Computed values

r²SCAN shifted to the HSE06 gap gives BiMg₂O₂(AsO₄) (Cmcm, orthorhombic) a refractive index at long wavelengths of 1.87, an electronic permittivity of 3.49, a refractive index at 589 nm of 1.91, a birefringence at long wavelengths of 0.069, a birefringence at 589 nm of 0.079 and a Abbe number of 33.
r²SCAN+rVV10 gives RbHgCl₂F (P2₁/m, monoclinic) an electrons per atom (filled shells, Rb 4p) of 6.0, a band centre from the valence band top (filled shells, Rb 4p) of -8.31 eV, an electrons per atom (filled shells, Hg 5d) of 9.9, a band centre from the valence band top (filled shells, Hg 5d) of -5.13 eV, an electrons per atom (filled shells, Cl 3p) of 5.6 and a band centre from the valence band top (filled shells, Cl 3p) of -1.53 eV.
r²SCAN+U predicts that Fr₂CeAgCl₆ (Fm3̄m, cubic) has a distance to the next valence band of its spin of 1.04 eV and a distance to the valence top of the other spin of 1.01 eV.
r²SCAN+rVV10 predicts that ordered In₀.₅Al₀.₅Sb (I4̄2d, tetragonal) has an elastic constant (C11) of 76.3 GPa, an elastic constant (C12) of 39.4 GPa, an elastic constant (C13) of 39.6 GPa, an elastic constant (C33) of 76.3 GPa, an elastic constant (C44) of 35.3 GPa and an elastic constant (C66) of 35.3 GPa.
DFT-r2SCAN predicts that Ag₃Au₂Zn (Cmmm, orthorhombic) has an interband ε2 (0.5 eV) of 79, an interband ε2 (0.75 eV) of 31, an interband ε2 (1 eV) of 15, an interband ε2 (1.25 eV) of 9.2, an interband ε2 (1.5 eV) of 5.2 and an interband ε2 (2 eV) of 3.7.
DFT-r2SCAN gives LaAu₄In (F4̄3m, cubic) a states at the Fermi level of 0.14 per eV per atom.
DFT-r2SCAN predicts that YCuIn (P6₃/mmc, hexagonal) has an electrons per atom (filled shells, In 5p) of 2.7 and a band centre from the Fermi level (filled shells, In 5p) of -2.04 eV.
r²SCAN+rVV10 predicts that InIrF₆ (C2/m, monoclinic) has a shear modulus of 23.1 GPa, a Young's modulus of 60.7 GPa, a Poisson ratio of 0.31, a density of 6.68 g/cm³, a hydrostatic bulk modulus of 39.4 GPa and a universal anisotropy index of 16.